At the a mean-field microkinetic model on rev-vdW-DF2 (worse than guessing on published processes) level, Rh deposition on a Rh(211) substrate by thermal ALD with sequential exposures to Rh(C5H5)(1,3-C4H6) and H2 (doses: 10 Pa for 2 s then 100 Pa for 10 s, with 5 s purges) (remark: this model missed its lab check; every site acts as a step edge in the model; the precursor already loosens a ligand as it lands; the model has no sink for the precursor's carbon, so any that stays limits growth; self-limited growth) shows a net Rh deposition per ALD cycle at 300 °C of 2.1 atoms/nm² and a net Rh deposition per ALD cycle at 400 °C of 2.0 atoms/nm².
According to LDA on r2SCAN+rVV10 geometries, a proton bound to O at the 180° domain wall on (100) in tetragonal BaTiO3 (with a and b clamped to SrTiO3, charge +1, defect at (0, 0.5, 0.5) of the non-polar parent's cell, one defect per 65 Å² of wall, wall moving held flat) (remark: not checked against measurements; uncorrected for its images' field, which can attract the wall; may not be converged with the cell's length) has an energy barrier for the domain wall to step through the defect in the easier direction of 0.347 eV, a migration barrier for the domain-wall step through the defect, harder direction of 0.363 eV, an Ea for domain-wall motion past the defect (overall, easy direction) of 0.366 eV and an Ea for domain-wall motion past the defect (overall, hard direction) of 0.371 eV.
According to HSE06+D3(BJ)//r2SCAN+rVV10, a 2-atom indium nucleus on the clean α-Al2O3(0001) surface (lowest form found, unreacted with the surface) (remark: the same calculation in r2SCAN+rVV10 missed its lab check) has an Eb/n relative to isolated adatoms (positive = attractive) of 0.36 eV, an energy cost of splitting off one atom as an isolated adatom of 0.73 eV and an average binding energy per atom of the supported cluster, free-atom reference (positive = bound) of 2.11 eV.
According to harmonic transition-state theory on rev-vdW-DF2, the Al(C2H5)3* + TiCl4* ⟶ Al(C2H5)3Cl* + TiCl3* step at the Al-terminated γ-TiAl (110) slab (remark: this method missed its lab check on barriers) has a log10(kf/s⁻¹) at 200 °C, per site at unit coverages of 2.1, a log10(kf/s⁻¹) at 300 °C, per site at unit coverages of 4.1, a log10(kf/s⁻¹) at 400 °C, per site at unit coverages of 5.5 and a base-10 logarithm of the per-site reverse rate constant in s⁻¹ at 300 °C and unit coverages of 6.5.
At the LAK on r2SCAN geometries level, a Zn atom (bonded to 4 O; to 3 O without the defect; 3.63 Å from the defect) at an O vacancy holding one H (charge -1; as H on metal; the missing O was bonded to 4 Zn; nearest metals Zn at 1.8 Å, Zn at 1.8 Å, Zn at 2.2 Å, Zn at 2.7 Å and Zn at 3.3 Å) in amorphous gallium-zinc oxide (1:5 Ga:Zn) (remark: such values missed their lab check; a learned potential made the glass; metals trap two of the electrons, and in HSE06 such forms are almost never as stable as charge +1) shows a nuclear quadrupole coupling constant C_Q of ⁶⁷Zn of 22.2 MHz.
According to HSE06 ΔSCF on r2SCAN+rVV10 geometries, a surface O atom (bonded to Si, and to Sn of the adsorbate; 0.4 Å below the adsorbate-free surface's top heavy atom) beside the adsorbed product of the step O-Sn(NMe2)3* + O3 → O-Sn(NMe2)2(NMeCH2-OOOH)* (earlier: Sn(NMe2)4 binds at O-H and loses NMe2 as HNMe2) on hydroxylated α-cristobalite SiO2(101) (single silanols, 4.9 OH/nm²) (coverage 0.61 per nm²) (remark: its lab check passed, but had no case like this; the product may have lower forms) has an O 1s core ionization energy (relative to the vacuum level of the surface with no adsorbate, calibrated using one experimental peak) of 536.94 eV and a XPS chemical shift of O 1s from the substrate component of -1.02 eV.
According to HSE06-D3(BJ)//r2SCAN+rVV10, HfCl4 adsorbed on a full inhibitor layer of butanethiol (bound by BuSH + OH* → C4H9S* + H2O; 3.3 per nm²) on a-HfO2 slab with 6.7 surface OH per nm² (1.19 nm² cell) (remark: not checked against measurements; includes a rearrangement of the surface; one patch of a glass that a learned potential made) has an energy of molecular adsorption, with negative values meaning bound of -1.68 eV.
According to r2SCAN ΔSCF on r2SCAN+rVV10 geometries, an F atom (in F5Mo; bonded to Mo; F-Mo 1.92 Å) of reacted MoF6 (split into F5Mo (on N) and F (on Si)) on amorphous Si3N4 surface with 4.3 NH2 and 4.3 NH groups per nm² (coverage 0.86 per nm²) (remark: its lab check passed, but had no case like this; one small patch, and a learned potential made the glass; the surface is metastable, as it has a lower form; other products may be lower; less sure, as electrons probably drifted into a level that the hole pulls down) has a F 1s core ionization energy (relative to the vacuum level of the surface with no adsorbate, calibrated using one experimental peak) of 687.43 eV.
At the HSE06 on r2SCAN geometries level, an In atom (bonded to 5 O; 3.86 Å from the defect) at interstitial H (charge +1; as a hydroxyl; nearest metals In at 2.6 Å, In at 2.7 Å, Ga at 2.9 Å, In at 3.0 Å and Ga at 3.1 Å) in amorphous indium gallium zinc oxide with an atomic ratio of In:Ga:Zn = 3:1:2 (remark: such values missed their lab check, which had only other elements; a learned potential made the glass) shows a C_Q (e²qQ/h) of ¹¹⁵In of -146 MHz.
According to r2SCAN+rVV10, one CO2 molecule in Si22C22O33H66 supercell representing low-k OSG (SiCOH) with one terminal methyl per Si (at one cell's bottleneck, centred 1.13 Å from the nearest atom of the undisturbed glass, closest contact O to H 2.30 Å) (remark: the glass is a bond-switching model) has a hopping distance for the barrier crossing of 5.6 Å, a largest shift in position of a glass atom from before to after the hop of 3.0 Å, a single-jump Ea from the less stable side (coarser settings) of 0.02 eV and an ETS − E(deeper site) for that single hop at coarser settings of 0.76 eV.
At the DFT-r2SCAN level, a Zn atom (bonded to 4 O; 3.31 Å from the defect) at an O vacancy (charge +2; the missing O was bonded to 1 In and 3 Zn; nearest metals Zn at 2.2 Å, In at 2.4 Å, Zn at 2.8 Å, Ga at 3.0 Å and Zn at 3.0 Å) in amorphous indium gallium zinc oxide with an atomic ratio of In:Ga:Zn = 1:3:6 (remark: not checked against measurements; a learned potential made the glass; without the cell's charged background, about 0.2 eV higher per unit of positive charge; with the core hole its sign may differ) shows an initial-state ΔBE(Zn 1s) vs. the Zn mean in the defect-free film of 0.00 eV and an initial-state zinc 1s core-electron binding energy minus that of the same atom without the defect of 0.04 eV.
At the rev-vdW-DF2 level, Mo(CH3C(O)CC(CH3)O)(acac)2 adsorbed on Mo(110) (acac: acetylacetonate) (remark: some starts fell apart, so it may be short-lived) shows a maximum C–O bond distance in the adsorbate of 1.44 Å, a C-H bond length of the adsorbed species of 1.15 Å and a Mo-C bond length of the adsorbed species of 2.30 Å.
According to scalar-relativistic r2SCAN, an isolated Ni⁰–Pd⁰ atom pair (lowest electronic state found, positive if the Pd end is positive) has a dipole moment μ at an interatomic distance of 0.3 Å of 0.30 D, a dipole moment μ at an interatomic distance of 0.35 Å of 1.33 D, a dipole moment μ at an interatomic distance of 0.4 Å of 1.87 D, a dipole moment μ at an interatomic distance of 0.45 Å of 2.45 D, a dipole moment μ at an interatomic distance of 0.5 Å of 1.19 D and a dipole moment μ at an interatomic distance of 0.6 Å of 2.76 D.
At the DFT-r2SCAN level, a free-standing 3.06 nm thick (111) film of TiN in Fm-3m (25 atomic layers, both faces Ti-terminated, 300 K, current along [1-21]) (remark: not checked against measurements; magnetic here, unlike the bulk, perhaps spuriously) shows a ballistic conductance per unit width at E − EF = -0.2 eV of 25.3 G₀/nm, a ballistic conductance per unit width at E − EF = -0.1 eV of 26.7 G₀/nm, a ballistic conductance per unit width at E − EF = +0.1 eV of 29.0 G₀/nm and a ballistic conductance per unit width at E − EF = +0.2 eV of 30.5 G₀/nm.
At the r2SCAN ΔSCF on HSE06 geometries level, a Si atom (bonded to 3 O at 1.63 to 1.64 Å and 1 Si at 2.38 Å; 1.4 Å from the defect's centre; 5.4 Å into the amorphous SiO2 from the interface) at an O vacancy (charge 0; 4.7 Å into the amorphous SiO2 from the interface) in a stack of SiO2 on Si0.75Ge0.25(110) strained to Si (remark: atoms' shifts narrowly missed their lab check; one small model of the interface; the frozen core made Si's shifts 12% too large in test molecules; includes this model's interface dipole) shows a Si 2p core-level shift relative to the mean binding energy inside defect-free Si0.75Ge0.25 of 3.21 eV.
According to DFT-r2SCAN, tetragonal Hf0.5Zr0.5O2:Ca,W (P42/nmc, 6.25% Ca and 6.25% W relative to all cations) (stress-free, one quasi-random Hf14Zr14Ca2W2O64 cell) (remark: not checked against measurements; the tetragonal cell is distorted, and is tetragonal only on average) has a smallest pseudocubic lattice constant of 5.094 Å, an intermediate pseudocubic lattice parameter of 5.096 Å and a longest edge of the pseudocubic cell of 5.268 Å.